Simulation summary

gas-phase dissociative ionization e⁻ + AsH2(NEtMe) → AsH2⁺ + NEtMe + 2 e⁻ by PBE0-D3(BJ)//ωB97X-D3(BJ) (remark: not checked against measurements) => E_th (thermochemical, 0 K) 11.63 eV
non-crystalline In–Ga–Zn oxide with [In]:[Ga]:[Zn] = 5:1:3, O atom (neighbours Ga at 1.83 Å (which has 5 O), In at 2.10 Å (5 O), In at 2.16 Å (4 O); 3.34 Å from the defect) at an O vacancy (charge 0; the missing O was bonded to 3 In and 1 Zn; nearest metals In at 1.7 Å, In at 1.8 Å, In at 2.7 Å, Zn at 2.7 Å and In at 3.6 Å) by LAK on r2SCAN geometries (remark: such values missed their lab check; a learned potential made the glass; the sign means little, as η is near 1) => C_Q (e²qQ/h) of ¹⁷O 3.88 MHz, EFG tensor asymmetry 0.92
amorphous In-Ga oxide (In:Ga = 1:2), Ga atom (bonded to 6 O; 3.91 Å from the defect) at interstitial H (charge -1; as H on metal; nearest metals In at 1.8 Å, Ga at 1.9 Å, Ga at 3.2 Å, In at 3.3 Å and Ga at 3.7 Å) by HSE06 on r2SCAN geometries (remark: such values missed their lab check; a learned potential made the glass; usually not the lowest form at this charge) => C_Q(⁷¹Ga) -20.6 MHz
the gas-phase reaction ZnHBr → ZnH + Br by a collision-limit estimate on ωB97M(2)//PBE0-D3(BJ) (remark: not checked against measurements) => upper limit of log10 k∞ (k∞ in s⁻¹) at 200 °C -28.2, upper limit of log10 k∞ (k∞ in s⁻¹) at 300 °C -20.5, upper limit of log10 k∞ (k∞ in s⁻¹) at 400 °C -15.1
C15 LaPt2 (Fd-3m), r2SCAN structure by r2SCAN+SOC => product of bulk resistivity and electron mean free path, ρ₀λ, for constant mean free path 27.2 ×10⁻¹⁶ Ω m²
gas-phase electron-impact dissociative ionization e + C2F5I → CF2ICF2⁺ + F + 2e, parent molecule: pentafluoroiodoethane by B2GP-PLYP-D3(BJ)//ωB97X-D3(BJ) (remark: this method's mean absolute error is over its lab check's limit) => E_th (thermochemical, 0 K) 13.64 eV
the gas-phase reaction PbH2 → Pb + H2 by CCSD(T)//PBE0-D3(BJ) (remark: not checked against measurements; the products need a change of spin) => ΔH^‡(298 K), single step 88.8 kJ mol⁻¹
SnS2 bilayer with antiparallel layers shifting laterally from AbC AcB to AbC BaC stacking order, under -4% biaxial strain, stacking listed bottom to top, anions in uppercase by r2SCAN+rVV10 (remark: not checked against measurements) => shear domain-wall energy per unit length in the FK model 0.734 eV/nm, γ_DW (tensile, Frenkel-Kontorova) 1.231 eV/nm, tensile domain wall thickness in the FK model 7.66 nm
strontium-doped wurtzite Zn0.67Mg0.33O (8.33% of cation sites), cell and ions relaxed to zero stress, single Zn28Mg16Sr4O48 SQS cell by DFT-HSE06 (remark: not checked against measurements) => squared thickness-mode coupling factor k_t² 13.5 %
m-hafnium dioxide, Ag at an interstitial site (Ag_i), lowest-energy structure on the migration pathway by DFT-HSE06 (remark: a rival form or path lies close; not checked against measurements) => V_rel (q = +2, E_F = VBM) 11.7 Å3, defect relaxation volume in charge state +2 at E_F = E_CBM 11.8 Å3
amorphous Si3N4 surface with 4.3 NH2 nm⁻² and 4.3 NH nm⁻², reaction Ru(PhEt)(Et-chd) → Ru(PhEt)* + Et-chd (Ru(PhEt)(Et-chd) = (1-ethyl-1,4-cyclohexadiene)(ethylbenzene)ruthenium) at a full inhibitor layer of acetic acid (bound by AcOH + NH2* → C2H3O2* + NH3; 4.3 per nm²), less one molecule per cell,, 1.16 nm² surface unit cell by r2SCAN+rVV10 (remark: not checked against measurements; its edge-sharing tetrahedra may be unusually reactive; one patch of a glass that a learned potential made; the separated products may be too high; the slab has a lower form) => ΔE_rxn (separated reactants → separated products) 1.98 eV
amorphous In-Zn-O with In:Zn = 1:3, O atom (bonded to 1 In and 3 Zn; 3.51 Å from the defect) (the lower in coupling of 2 such) at an O vacancy (charge +2; the missing O was bonded to 2 In and 2 Zn; nearest metals Zn at 1.8 Å, Zn at 2.4 Å, In at 2.6 Å, Zn at 2.6 Å and In at 2.7 Å) by HSE06 on r2SCAN geometries (remark: such values missed their lab check; a learned potential made the glass) => C_Q (e²qQ/h) of ¹⁷O -2.54 MHz
RuH2(PF3)(ads) → RuH2(ads) + PF3(ads) on RuAl(100) with Al termination by harmonic transition-state theory on optB88-vdW//rev-vdW-DF2 (remark: the same calculation in rev-vdW-DF2 missed its lab check on barriers; an adsorbate has partly split) => log10 of the reverse rate coefficient in s⁻¹ per surface site at 300 °C, for unit coverages of the reacting species -0.5
one F atom replacing one O atom in a-InGaZnO4 at a reduced density of 5.24 g/cm³, O site originally coordinated by Ga (1.83 Å), Zn (1.98 Å) and In (2.05 Å), E_F at the CBM, referenced to ½F2 and ½O2 by HISS (remark: a learned potential made the glass; not checked against measurements; one site in one model) => defect formation energy, q = +1 -0.39 eV
a 6-atom Ti cluster on monolayer MoS2, lowest form found, unreacted with the surface by HSE06+D3(BJ)//r2SCAN+rVV10 (remark: the same calculation in r2SCAN+rVV10 missed its lab check; rests on an intact structure that is metastable against reacting with the surface) => per-atom dissociation energy of the supported cluster into isolated adatoms 1.02 eV, E_b/n relative to isolated gas-phase atoms (positive = bound) 3.43 eV, reaction energy for dissociation into adsorbed fragments of 4 and 2 atoms 1.64 eV
β-gallia (C2/m), complex of a vacancy on the O sublattice and Ga-site Mg (V_O–Mg_Ga), lowest-energy structure taken separately for each charge by DFT-r2SCAN (remark: its two charges lie on unlike sites or axes; not checked against measurements) => (+1/−1) defect level above the top of the valence band 2.06 eV, rate of change with pressure of E_T − E_V for the (+1/-1) level -22 meV/GPa, rate of change with pressure of E_C − E_T for the (+1/-1) level 67 meV/GPa